## Hf5Se7Te3 (space group P3m1), Sn substitutional on Hf (Sn_Hf) (site 5 of 5), on 1 of 15 sublattice sites
BEEF-vdW results
near-Fermi-level density of states (DOS, window half-width ≈ 0.4 eV): 0.238 states/eV per atom

## Rb3K2CuP2 (space group R-3m)
r2SCAN+D4+SOC results
E_form: -0.35 eV per atom

## Mg2CdY3Au2Ag (space group Amm2)
rMS-RPBEl results
near-Fermi-level density of states (DOS, window half-width ≈ 0.4 eV): 0.710 states/eV per atom
ΔH_mix relative to Mg3Y3Au2Ag (P-62m) and Cd3Y3Au2Ag (P-62m): -11.05 meV atom⁻¹

## Mn4CoAl5(110) surface (space group P4/mmm), t_film = 3.9 Å
r2SCAN meta-GGA results
work function: 4.47 eV

## Cu3Sn (space group P6_3/mmc), Na substitutional on Sn (Na_Sn), on 1 of 6 sublattice sites
SG4 results
near-Fermi-level density of states (DOS, window half-width ≈ 0.4 eV): 0.275 states/eV per atom

## ZrCu2Ga (space group P6_3/mmc), Nb substitutional on Zr (Nb_Zr), on 1 of 8 sublattice sites
SevenNet-l3i5 (machine-learned potential) results
ΔE_sub: 1.08 eV

## V3Ru(001) surface (space group Cmcm), t_film = 4.2 Å
r2SCAN+SOC results
near-Fermi-level density of states (DOS, window half-width ≈ 0.2 eV): 1.397 states/eV per atom

## LiBaBi(100) surface (space group P4/nmm), t_film = 7.5 Å
HSE06 hybrid DFT results
E_vac − E_CBM: 2.13 eV

## Pb2STe (space group P-1), neutral Te antisite on the Pb site (Te_Pb) (next to 2 S and 4 Te), 32 atoms/cell
M06-SX results
calculated widest gap in the density of states around E_F: 0.811 eV
calculated gap between the highest occupied and lowest unoccupied levels: 0.811 eV

## Mg2CdZn2Se5(100) surface (space group Imm2), t_film = 8.2 Å
HISS results
E_vac − E_CBM: 3.42 eV

## Cr2Rh3Pt4(001) surface (space group C2/m), t_film = 7.6 Å
DFT-LDA results
remark: not the ground state
near-Fermi-level density of states (DOS, window half-width ≈ 0.2 eV): 1.748 states/eV per atom
spin polarization ratio near the Fermi energy: 19.34 %
largest local spin magnetic moment μ_spin: 2.454 μ_B

## CePd2Ge2 (space group I4/mmm), neutral Ce vacancy (V_Ce), 25 atoms/cell
DFT (PBEsol) results
total spin moment per cell: 2.797 μ_B
largest local spin magnetic moment μ_spin: 0.588 μ_B

## Sn2Pt2S5Se3 (space group Pm), neutral Sn vacancy (V_Sn) (next to 5 S and 1 Se), 24 atoms per supercell, pure elements as reference
vdW-DF results
remark: doubtful: it includes the strain energy of another functional's geometry
defect formation enthalpy ΔH_f: 4.53 eV

## Zr3Fe(110) surface (space group P4/mmm), t_film = 9.0 Å
r2SCAN meta-GGA results
near-Fermi-level density of states (DOS, window half-width ≈ 0.2 eV): 1.020 states/eV per atom
spin polarization ratio near the Fermi energy: -9.88 %

## Mg3ZnAl3Ge2 (space group P-62m), (10-10) surface, 17.5 Å film
HSE06 hybrid DFT results
work function: 3.78 eV

## Zr3Rh2NiGa3 (space group P-62m)
PET-OMat-S (machine-learned potential) results
remark: without LO-TO splitting
top zone-centre optical mode: 224 cm^-1